Simulation summary

1. surface step C2H4* + O* → CH2CH* + OH* on the (100) face of rhodium: RPBE//rev-vdW-DF2 (remark: not checked against measurements) energy change of the surface reaction, each species adsorbed on its own -0.15 eV
2. *N2H4 → *NH2NH + *H on CO*-precovered Ir(111), 7.8 CO* nm⁻², lateral cell area: 1.03 nm²: r2SCAN+rVV10//rev-vdW-DF2 (remark: not checked against measurements; the layer rearranges into a higher form than its reference, and a lower one may exist) energy change of the surface reaction, each species adsorbed on its own -0.14 eV